DFT results

## Ag4 Ba1 In4 (#137)
r2SCAN meta-GGA results
resistivity times mean free path along worst axis: 23.5 ×10⁻¹⁶ Ω m²

## Nb3Mn4Al (P4/mmm)
r2SCAN meta-GGA results
resistivity times mean free path along worst axis: 209 ×10⁻¹⁶ Ω m²

## Bi1 Sr6 Zn2 (#71)
r2SCAN meta-GGA results
resistivity times mean free path along worst axis: 60.0 ×10⁻¹⁶ Ω m²
spin polarisation of current: 5 %

## Al3 Ru1 Sc2 (#166)
r2SCAN meta-GGA results
resistivity times mean free path along worst axis: 13.4 ×10⁻¹⁶ Ω m²

## Fe2 Nb3 V4 (#2)
r2SCAN meta-GGA results
resistivity times mean free path along worst axis: 19.4 ×10⁻¹⁶ Ω m²
spin polarisation of current: -47 %

## C1 N2 O2 Sc6 (#12)
r2SCAN meta-GGA results
resistivity times mean free path along worst axis: 28.2 ×10⁻¹⁶ Ω m²

## Al1 W1 Zr1 (#74)
r2SCAN meta-GGA results
resistivity times mean free path along worst axis: 13.2 ×10⁻¹⁶ Ω m²

## N1 V3 Zn1 (#63)
r2SCAN meta-GGA results
resistivity times mean free path along worst axis: 60.0 ×10⁻¹⁶ Ω m²

## Ni4 Y1 Zn1 (#65)
r2SCAN meta-GGA results
resistivity times mean free path along worst axis: 12.2 ×10⁻¹⁶ Ω m²

## Ag6 Ga3 Sr2 (#167)
r2SCAN meta-GGA results
resistivity times mean free path along worst axis: 35.0 ×10⁻¹⁶ Ω m²

## As2 Dy2 Ni1 (#194)
r2SCAN meta-GGA results
resistivity times mean free path along worst axis: 69.7 ×10⁻¹⁶ Ω m²

## Ga1 P3 Se4 Y8 (#166)
r2SCAN meta-GGA results
resistivity times mean free path along worst axis: 30.7 ×10⁻¹⁶ Ω m²